{"compound": "ordered In0.25Al0.75As", "space_group": "#215", "system": "Re(Al) center, alloy with ordered site occupancies", "method": "DFT (r2SCAN)", "shortest Re–As separation, defect charge -1 [Å]": 2.43, "Δr(Re) from the lattice site, q = -1 [Å]": 0.06}